Calculations on a sheet of CaTlSCl (two layers, parallel, Tl over Cl) with HSE06 hybrid DFT (remark: doubtful) yield an ionization energy of 7.59 eV. Calculations on a sheet of SnHgSe2 (two layers, parallel, Se over Se) with DFT-LDA (remark: doubtful) yield an ionization energy of 4.46 eV. Calculations on a 2D slab of S2 Si1 (bilayer, one layer rotated by 180°, S directly above S) with DFT-LDA yield an ionization energy of 6.59 eV. Calculations on a 2D slab of Ga1 Se1 with r²SCAN+D3(BJ) yield an ionization energy of 6.02 eV. Calculations on a 2D slab of Hf1 S1 Se1 (parallel bilayer, Se-on-Hf stacking) with GGA-PBEsol (remark: doubtful) yield an ionization energy of 5.91 eV. Calculations on a 2D slab of At2 Pb1 (2L, θ = 180°, At atop Pb) with TASK yield an ionization energy of 6.10 eV. With rev-vdW-DF2, we obtain for a sheet of WSTe (two layers, parallel, S over Te) (remark: doubtful) an ionization energy of 3.36 eV. With HSE06 hybrid DFT, we obtain for a sheet of Ge2SeTe (remark: doubtful) an ionization energy of 4.22 eV. Calculations on a sheet of Po2Bi2S (two layers, parallel, Po over Po) with r²SCAN+D3(BJ) yield an ionization energy of 4.96 eV. Calculations on a 2D slab of Ge1 P1 (parallel bilayer, P-on-Ge stacking) with r2SCAN meta-GGA yield an ionization energy of 5.48 eV. With PBEsol+D3(BJ), we obtain for a sheet of GaTeSiAs (two layers, parallel, Te over Si) (remark: doubtful) an ionization energy of 5.14 eV. Calculations on a 2D slab of H2 S2 Sr1 (parallel bilayer, H-on-S stacking) with r²SCAN+rVV10 yield an ionization energy of 5.49 eV. With rVV10, we obtain for a 2D slab of Pb1 Se1 Te1 Zn1 (2L, θ = 180°, Se atop Zn) (remark: doubtful) an ionization energy of 5.35 eV. Calculations on a 2D slab of Cl1 Cr1 S1 (bilayer, one layer rotated by 180°, Cl directly above Cl) with LAK (remark: doubtful) yield an ionization energy of 7.20 eV. With DFT-LDA, we obtain for a sheet of GeSb2Se4 (remark: doubtful) an ionization energy of 5.77 eV. With DFT-LDA, we obtain for a 2D slab of Bi2 Pb2 S5 (bilayer, one layer rotated by 180°, S directly above S) an ionization energy of 6.37 eV. With HSE06+D3, we obtain for a 2D slab of Ni1 O2 (2L, θ = 0°, O aligned over a deeper O atom) an ionization energy of 9.68 eV. With rev-vdW-DF2, we obtain for a 2D slab of H1 Nb1 S2 (bilayer, one layer rotated by 180°, S directly above S) an ionization energy of 6.59 eV. With DFT-LDA, we obtain for a sheet of CdBr2 (two layers, turned 180°, Br over Br) an ionization energy of 7.25 eV. Calculations on a 2D slab of Ga2 Mg2 S5 (parallel bilayer, S-on-Ga stacking) with r²SCAN+D4 yield an ionization energy of 5.74 eV. Calculations on a sheet of Sb2SSe2 (two layers, turned 180°, Se over Se) with DFT-LDA yield an ionization energy of 5.29 eV. Calculations on a 2D slab of H1 I1 Se1 Zr1 (parallel bilayer, Se-on-H stacking) with r²SCAN+D3(BJ) (remark: doubtful) yield an ionization energy of 3.13 eV. Calculations on a sheet of Po3Bi2 (two layers, parallel, Po over Po) with r²SCAN+D3(BJ) yield an ionization energy of 4.81 eV. With HSE06 hybrid DFT, we obtain for a 2D slab of F2 Np1 O2 (bilayer, 0° twist, O atop O) an ionization energy of 9.62 eV. With rev-vdW-DF2, we obtain for a 2D slab of F1 I2 La1 (2L, θ = 180°, I atop La) an ionization energy of 6.56 eV. With PBEsol+D3(BJ), we obtain for a 2D slab of Al1 Ga1 S1 Se1 (2L, θ = 180°, Se atop S) (remark: doubtful) an ionization energy of 5.01 eV. With TASK, we obtain for a 2D slab of H1 Se2 V1 (bilayer, 0° twist, Se atop Se) an ionization energy of 5.79 eV. Calculations on a 2D slab of Ca1 I1 Mg1 Sb1 (bilayer, one layer rotated by 180°, I directly above I) with HSEsol yield an ionization energy of 5.62 eV. Calculations on a sheet of InGaSe2 with SCAN (remark: doubtful) yield an ionization energy of 6.02 eV. Calculations on a 2D slab of B1 Se1 with r²SCAN+rVV10 yield an ionization energy of 5.89 eV. Calculations on a 2D slab of Sc2 Se3 (bilayer, 0° twist, Se atop Se) with HSE06+D3 yield an ionization energy of 6.97 eV. With HSE06+D3, we obtain for a 2D slab of Br1 Lu1 O1 (parallel bilayer, Br-on-Lu stacking) an ionization energy of 7.99 eV.